DFT results

We ran r2SCAN on SrCaO<sub>2</sub> (space group P4/mmm) (remark: without LO-TO splitting) and found that its maximum zone-center phonon frequency (no LO-TO splitting) is 386 cm-1.

When Gd2HfO5 (space group C2/c) is calculated with r2SCAN (remark: without LO-TO splitting), the maximum zone-center phonon frequency (no LO-TO splitting) is 713 cm-1.

When Ba3TmRu2O9 (space group P63/mmc) is calculated with r2SCAN (remark: without LO-TO splitting), the maximum zone-center phonon frequency (no LO-TO splitting) is 796 cm-1.

When Ca<sub>2</sub>YAgS<sub>4</sub> (space group P2/m) is calculated with r2SCAN (remark: without LO-TO splitting), the maximum zone-center phonon frequency (no LO-TO splitting) is 296 cm-1.

We ran r2SCAN+U on Bi<sub>2</sub>NiO<sub>6</sub> (space group Pnnm) (remark: without LO-TO splitting) and found that its maximum zone-center phonon frequency (no LO-TO splitting) is 603 cm-1.

When Ga2Ti7O6 (space group C2/m) is calculated with r2SCAN (remark: without LO-TO splitting), the maximum zone-center phonon frequency (no LO-TO splitting) is 690 cm-1.

We ran r2SCAN on Ag2MnSnS4 (space group Pmn21) (remark: without LO-TO splitting) and found that its maximum zone-center phonon frequency (no LO-TO splitting) is 343 cm-1.

When Bi2Mg4O9 (space group P-3c1) is calculated with r2SCAN (remark: without LO-TO splitting), the maximum zone-center phonon frequency (no LO-TO splitting) is 646 cm-1.

When CaFeTeO<sub>6</sub> (space group P-31c) is calculated with r2SCAN+U (remark: Force constants that were fitted to randomly displaced supercells do give a clearly imaginary mode, which these waves may have missed; without LO-TO splitting), the maximum zone-center phonon frequency (no LO-TO splitting) is 725 cm-1.

When Sr<sub>3</sub>MnN<sub>3</sub> (space group P6<sub>3</sub>/m) is calculated with r2SCAN (remark: without LO-TO splitting), the maximum zone-center phonon frequency (no LO-TO splitting) is 692 cm-1.

When Sr<sub>3</sub>Sn<sub>2</sub>VO<sub>9</sub> (space group C2/m) is calculated with r2SCAN+U (remark: has imaginary modes; without LO-TO splitting), the maximum zone-center phonon frequency (no LO-TO splitting) is 831 cm-1.

We ran r2SCAN+U on SrCuNiF<sub>6</sub> (space group C2) (remark: has imaginary modes; without LO-TO splitting) and found that its maximum zone-center phonon frequency (no LO-TO splitting) is 467 cm-1.

We ran r2SCAN on K2NiP2 (space group Cmcm) (remark: without LO-TO splitting) and found that its maximum zone-center phonon frequency (no LO-TO splitting) is 503 cm-1.

We ran r2SCAN on Ba<sub>3</sub>SiO<sub>5</sub> (space group I4/mcm) (remark: without LO-TO splitting) and found that its maximum zone-center phonon frequency (no LO-TO splitting) is 898 cm-1.

When Ag<sub>2</sub>BiCuF<sub>8</sub> (space group P-1) is calculated with r2SCAN (remark: has imaginary modes; without LO-TO splitting), the maximum zone-center phonon frequency (no LO-TO splitting) is 486 cm-1.

When triclinic WO<sub>3</sub> is calculated with r2SCAN (remark: without LO-TO splitting), the maximum zone-center phonon frequency (no LO-TO splitting) is 1074 cm-1.